| crystal | space group | method | rigidity modulus [GPa] | Young's modulus (Y) [GPa] | Poisson's coefficient ν | ρ [g/cm³] | bulk modulus [GPa] | universal anisotropy index A^U |
|---|---|---|---|---|---|---|---|---|
| Sn(SCN)F | Pnma, No. 62 | r²SCAN+rVV10 | 8.3 | 21.7 | 0.30 | 3.35 | 16.3 | 1.9 |